Calculated properties

formula; space group; case; experimental value; theory; remark; result
cleavage of the Ge-H bond of GeH2(SiH3)-H (a cluster model of SiGe) by OH⁻ with N(CH3)4⁺ in aqueous solution; -; reactants plus 3 explicit H2O, preformed etchant complex conc. 1 M, direct non-adduct route; -; ωB97M-V/C-PCM//B3LYP-D4; "this method missed its lab check; no saddle was found, so a constrained structure stands in for it"; Gibbs energy at 25 °C of transition state 1 (Ge–O formation with Ge–H scission) with respect to the infinitely separated reactants 126.3 kJ mol⁻¹
non-crystalline Ga-Zn oxide of metal composition Ga:Zn = 1:5; -; "O atom (bonded to 1 Ga and 3 Zn; 3.52 Å from the defect) at an O vacancy (charge +2; the missing O was bonded to 4 Zn; nearest metals Zn at 1.6 Å, Zn at 1.9 Å, Zn at 2.2 Å, Zn at 2.5 Å and Zn at 3.1 Å)"; -; HSE06 on r²SCAN geometries; "such values missed their lab check; a learned potential made the glass; includes a lasting rearrangement of the glass"; electric quadrupole coupling constant C_Q of the O-17 nucleus -2.52 MHz
hydrogen-passivated Si(111) surface with one H per outermost Si atom; -; Cl atom (bonded to Si of the surface) of reacted SOCl2 (split into ClOS (on Si) and Cl (on Si)), adsorbate coverage of 0.87 per nm²; -; r²SCAN+rVV10; other products may be lower; "interatomic distance of the Cl-Si bond (adsorbate to substrate) 2.10 Å; height relative to the topmost heavy atom of the surface before adsorption 2.0 Å"
aqueous cleavage of the Si-O bond of Si-OH at a corner of the cube Si8O12, whose other corners bear H (a cluster model of SiO2) by H3PO4; -; associative attack at 1 molar etchant, with 3 more water molecules included explicitly; -; PBE0-D3(BJ)/SMD//B3LYP-D4; this method missed its lab check; "ΔG of the reactant complex vs. separated reactants (25 °C) 10.3 kJ mol⁻¹; Gibbs free energy of the first transition state (Si-O bond formation) relative to the separated reactants at 25 °C 61.0 kJ mol⁻¹; relative free energy ΔG of the adduct IM1 at 25 °C (separated reactants taken as zero) 53.9 kJ mol⁻¹; relative Gibbs energy of the adduct INT2 (25 °C, separated reactants as zero) 68.2 kJ mol⁻¹; free energy at 25 °C of the third activated complex (cleavage of the Si-O bond) with the separated reactants taken as zero 72.0 kJ mol⁻¹; free energy of the product complex with respect to the isolated reactants at 25 °C 8.3 kJ mol⁻¹"
O_i in the SiO2/Si(001) interface region under +1.5% biaxial strain; -; a-SiO2, 5.1 Å from interface 2, bonding 1 O + 1 Si (charge 0) / 2 Si (charge -2); -; TASK; "one site in one model; one charge is only metastable; the defect moves or rebonds away from this site; its depth differs with its charge; the same calculation in HSE06 missed its lab check"; 0/-1 trap level above the silicon valence band edge -0.27 eV
amorphous indium gallium zinc oxide with an atomic ratio of In:Ga:Zn = 3:2:1; -; "O atom (neighbours Ga at 1.93 Å (which has 4 O), In at 2.04 Å (4 O), In at 2.22 Å (5 O), Zn at 2.23 Å (5 O); 2.28 Å from the defect) at an O vacancy holding one H (charge -1; as H on metal; the missing O was bonded to 1 In, 2 Ga and 1 Zn; nearest metals Ga at 1.8 Å, Ga at 2.2 Å, In at 2.5 Å, Ga at 3.0 Å and Zn at 3.2 Å)"; -; HSE06 ΔSCF on r²SCAN geometries; "not checked against measurements; a learned potential made the glass; it may ionize in a larger cell; metals trap two of the electrons, and in HSE06 such forms are almost never as stable as charge +1; includes a lasting rearrangement of the glass; without the cell's charged background, about 0.2 eV higher per unit of positive charge"; O 1s core-level shift (CLS) from the mean O binding energy in the pristine film -0.50 eV
gas-phase formation of WO(CH3O)2F2 and HF from WO(CH3O)F3 and CH3OH by protonolysis; -; -; -; ωB97M-V//ωB97X-D3(BJ); -; "Eckart transmission coefficient for the highest-energy transition state at 100 °C 1; Eckart transmission coefficient for the highest-energy transition state at 200 °C 1; Eckart transmission coefficient for the highest-energy transition state at 300 °C 1; Eckart transmission coefficient for the highest-energy transition state at 400 °C 1"
gas-phase dissociative ionization e⁻ + Mg(EtCp)F → MgF + EtCp⁺ + 2 e⁻; -; -; -; B2GP-PLYP-D3(BJ)//ωB97X-D3(BJ); "not checked against measurements; a ground state's spin is unsure"; thermodynamic energy threshold E_thr at 0 K 11.27 eV
the transition state for diffusion of H into the stepped Ir(211) surface; -; the most weakly bound atom of an adsorbed layer of 15.1 H atoms/nm² (11 per cell), with the others left on the surface, between its most stable site up to 2.15 Å deep and that 2.15 to 4.3 Å deep; -; rev-vdW-DF2; -; "magnitude of the largest host-atom displacement from all H in the simulation cell 0.15 Å; E_strain of the host lattice (whole cell, due to all H atoms) 0.67 eV"
polar orthorhombic HfO2 doped with 3.12% Ca (cation-site basis) with both compensating (1.56%) and uncompensated (1.56%) vacancies on the O sites; -; stress-free, Hf31CaO62 SQS supercell, one configuration; -; DFT-PBEsol; not checked against measurements; "arithmetic mean of the Voigt and Reuss bulk moduli 211 GPa; polycrystalline shear modulus in the Hill approximation 104 GPa"
glassy Ga2O3; -; one Ne atom; -; transition-state theory on r²SCAN+rVV10; "not checked against measurements; a learned potential made the glass; uncertain by an order of magnitude or more; a real film may be far more permeable; in some cells the barrier is only a lower bound for its path, or one of the path's saddles is unconfirmed, so the barrier may be too low, or a lower path may be missing"; "log10 of the permeability coefficient in mol/(m·s·Pa) at infinite dilution and 25 °C, median over 5 simulation cells -53.5; log10 of the permeability coefficient in mol/(m·s·Pa) at infinite dilution and 200 °C, median over 5 simulation cells -39.0; log10 of the permeability coefficient in mol/(m·s·Pa) at infinite dilution and 400 °C, median over 5 simulation cells -31.6"
ordered Hf0.5Zr0.5O2; Pc, #7; C–W complex (C_{O}–W_{Hf}), polar orthorhombic phase, Hf and Zr in alternate (001) planes, charge -1, spin 1/2, on the O site with 1 Hf and 2 Zr at a mean 2.11 Å, about C1 symmetry, nucleus: W with 1 C at 1.79 Å and 5 O at 2.02 to 2.35 Å, part of the defect and with the most spin; -; r²SCAN on HSE06 geometries; -; atomic spin population (Voronoi partitioning) 0.793 electrons
MoP (molybdenum phosphide); P-6m2, #187; N diffusing interstitially; -; RPBE on rescaled r²SCAN geometries; not checked against measurements; "Em in the (001) plane (w/o ZPE) 2.03 eV; activation energy for migration in the (001) plane including r2SCAN zero-point energy 1.99 eV"
amorphous Si3N4 with 4.3 NH2 and 4.3 NH per nm²; -; "band of the wag of NH2 bonded to Si (the higher in wavenumber of 2 such; one mode per cell) at the reacting site after the step N-H* + SiMe3(NMe2) → N-SiMe3* + HNMe2, 1.2 nm² cell"; -; r²SCAN+rVV10; "not checked against measurements; one small patch, and a learned potential made the glass; the product may have lower forms"; absolute IR intensity A per cell (E-field perpendicular to the surface) 13 km/mol
the gas-phase dissociative ionization e⁻ + MoO2(NMe2) → MoO2 + NMe2⁺ (rearranged) + 2 e⁻; -; -; -; CCSD(T)//ωB97X-D3(BJ); "not checked against measurements; some of this molecule's thresholds have a large triples correction"; thermodynamic energy threshold E_thr at 0 K 9.76 eV
the reaction CH3OH* → CH3O* + H* on Mo(110) precovered with 3.6 PF3 per nm²; -; 1.12 nm² cell; -; RPBE//rev-vdW-DF2; -; "reaction barrier measured from the adsorbed reactant 0.42 eV; reverse reaction barrier with respect to separately adsorbed products 1.65 eV; ΔΔE_TS (covered − clean, each vs. gas phase) -0.14 eV"
bare Cu(111); -; "C atom (in CO; bonded to O, and to 3 Cu of the surface; one of 2 alike) of the adsorbed product of the step Co(C5H5)(CO)* → Co(C5H5)* + CO* (earlier: CoCp(CO)2 dissociates at its bond to CO), coverage 1.14 per nm²"; -; r²SCAN+rVV10; "may be in another magnetic state; the product may have lower forms"; "d(C–O) 1.17 Å; shortest C–Cu_surf bond distance 2.02 Å; maximum C–Cu bond distance to the substrate 2.03 Å; height relative to the topmost heavy atom of the surface before adsorption 1.5 Å"
O dangling bond (backed by one Ge) with added H near the interface of GeO2 on Ge(111); -; at a depth of 5.3 Å in amorphous GeO2 from interface 2; -; DFT-HSE06; "one site in one model; shallow levels aren't counted; a lower structure may be missing"; Fermi-level-independent charge state within the band gap of Ge 0.00 e
SiCl3N(C(CH3)(NCH(CH3)2))(CH(CH3)2) adsorbed on Ni/Si-terminated NiSi(010) (axes b < a < c); -; -; -; rev-vdW-DF2; a lower, chelated state may have been missed; "nearest-neighbour C_ads–Si_surf distance 2.08 Å; nearest-neighbour N_ads–Si_surf distance 1.76 Å; intramolecular C–C bond length of the adsorbed species 1.53 Å; longest C-N bond length in the adsorbate 1.50 Å; N–Si bond length in the adsorbate 1.73 Å; longest Si-Cl bond length in the adsorbate 2.07 Å"
cubic SrTiO3 (Pm-3m) doped with H on 1.23% of the O sites (6.2×10²⁰ cm⁻³); -; regularly spaced neutral dopants, constrained to the pristine r2SCAN cell, no SO coupling; -; DFT-r2SCAN; not checked against measurements; "VBM shift upon doping, with host-core alignment -0.047 eV; spectral weight retained by the valence band edge 96 %; VBM weight on H 0.0 %; doping-induced conduction band edge shift (aligned at the host cores) 0.047 eV; spectral weight retained by the conduction band edge 99 %; H contribution to the conduction band minimum 0.0 %"
amorphous SiOCN with 11 at.% H (Si40O40N18C10H14 model); -; reaction Si-O + H2S → Si-SH + H-O of one molecule with one Si-O bond, molecule in place ahead of cleavage of one typical 1.62 Å bond, between the attacked Si center with 3 O and 1 N ligands and a leaving O shared by 2 Si at an angle of 120 degrees; -; r²SCAN+rVV10; the glass is a bond-switching model; "net Bader charge of the silicon atom under attack 3.21 e; Bader effective charge of the departing O atom -1.64 e; Bader charge of the molecule-derived S 0.04 e; q_Bader(transferred H) 0.00 e"
SiO2 glass of ordinary density modelled by the bond-switching method; -; reaction Si-O + HCl → Si-Cl + H-O of one molecule with one Si-O bond, at a single Si–O bond (length 1.63 Å) picked for a low-lying product, the Si attacked having 4 O bonded and the O leaving having 2 Si, angled 130° to the bond, molecule beside it, pre-reaction; -; r²SCAN+rVV10; the glass is a bond-switching model; "net Bader charge of the silicon atom under attack 3.26 e; Bader effective charge of the departing O atom -1.64 e; Bader charge of the molecule-derived Cl -0.38 e; q_Bader(transferred H) 0.37 e"
amorphous In-Zn oxide (In:Zn = 1:1); -; "O atom (bonded to 4 In; 2.95 Å from the defect) at interstitial H (charge -1; as H on metal; nearest metals In at 1.9 Å, Zn at 2.0 Å, In at 2.2 Å, In at 3.0 Å and In at 3.4 Å)"; -; LAK on r²SCAN geometries; "such values missed their lab check; a learned potential made the glass; usually not the lowest form at this charge; includes a lasting rearrangement of the glass"; electric quadrupole coupling constant C_Q of the O-17 nucleus 1.78 MHz
alpha-quartz GeO2; P3_121, #152; Y–H complex (Y_{Ge}–H_{i}), charge 0, C1 symmetry, local vibrational mode: the 2nd highest of 4, a bend or wag of H across its bond to O; -; HSE06 at r²SCAN's lattice; -; vibrational wavenumber in the harmonic approximation using a cell with 72 sites and a single k point 1173 cm⁻¹
amorphous In-Ga-Zn oxide (In:Ga:Zn = 10:1:1); -; "O atom (bonded to 2 In and 2 Zn; 3.00 Å from the defect) at interstitial H (charge -1; as a hydroxyl; nearest metals In at 2.7 Å, In at 2.8 Å, Zn at 2.9 Å, In at 3.2 Å and In at 3.3 Å)"; -; DFT-r2SCAN; "such values missed their lab check; a learned potential made the glass; it may ionize in a larger cell; metals trap two of the electrons, and in HSE06 such forms are almost never as stable as charge +1"; "electric quadrupole coupling constant C_Q of the O-17 nucleus 1.67 MHz; η (EFG) 0.10"
AuSn; P63/mmc; NiAs-type structure, in shear on (0001) along [1-100], other stresses relaxed; -; DFT-r2SCAN; -; minimum phonon frequency over q-points commensurate with a small supercell at a shear strain of 12.2% (excluding acoustic modes at Γ, imaginary given as negative) 0.84 THz
reaction Hf(CpH)(NH2)Cl* → Hf(CpH)Cl* + NH2* on Hf/N-terminated HfN(100); -; -; -; harmonic transition-state theory on rev-vdW-DF2; this method missed its lab check on barriers; "log10 of the forward rate constant in s⁻¹ at 200 °C 0.2; log10 of the forward rate constant in s⁻¹ at 300 °C 2.4; log10 of the forward rate constant in s⁻¹ at 400 °C 3.9; common logarithm of the rate constant of the back reaction in s⁻¹ per site, at 300 °C and unit coverages 10.4"
InAs (space group F-43m) doped with 5.6×10²⁰ cm⁻³ Mn occupying 3.12% of the In sublattice; -; periodically repeated neutral impurity, at the pure host's r2SCAN+rVV10 lattice constants, SOC not included; -; TASK on r²SCAN geometries; not checked against measurements; "doping-induced shift of the lowest level of the split valence band edge (majority spin) -0.615 eV; spectral weight of the lowest component of the split valence band maximum in the majority-spin channel 8 %; change in energy with doping of the next-to-lowest level split from the top of the valence band, for majority spin 0.165 eV; spectral weight of the next-to-lowest majority-spin level formed by the splitting of the top of the valence band 91 %"
InAs (indium arsenide); F-43m, #216; hydrostatic pressure fixed at 4 GPa; InAs (cubic, F-43m) at ambient pressure: a = 6.058 Å; RPBE; -; a-axis length 6.098 Å
near-interface As-Ga3 dangling bond for HfO2 on GaAs(110); -; 1.2 Å into the GaAs from interface 2, the lower (110) face of GaAs against HfO2, total charge 0, reaction: As• + NH3 → As-NH2 + H; -; DFT-r2SCAN; "one path at one site in one model; the released atom ends up bonded, not free; more than one step, with one saddle converged; not checked against measurements"; saddle-point energy relative to the neutral dangling bond and NH3 at infinite separation 1.85 eV
Si3H8* → SiH3SiH2SiH2* + H* over Si-terminated TaSi2(10-12) in the presence of 7.9 CH3O per nm²; -; 1.53 nm² surface supercell; -; RPBE//rev-vdW-DF2; "the layer has a lower arrangement that the search missed; the surface itself rearranges; counts from the reactant's rearranged layer; the top may be too high, as its layer is in a higher form than the reactant's; the search may have missed a lower arrangement of the layer; may include a further rebuilding of the surface; getting through the layer probably has a higher barrier"; saddle-point energy with respect to the gaseous reactant 2.54 eV
interstitial O atom near the interface of Al2O3 with GaN(0001); -; 3.8 Å into the amorphous Al2O3 from interface 1, the Ga face, (0001), of GaN against Al2O3, bonded to 2 Al + 1 Ga at charge 0, bonded to 2 Al + 1 Ga at charge -2; -; DFT-r2SCAN; "one site in one model; a metastable level in HSE06; the defect moves or rebonds away from this site; the same calculation in HSE06 missed its lab check"; E(0/-1) − EV, with EV of GaN 0.53 eV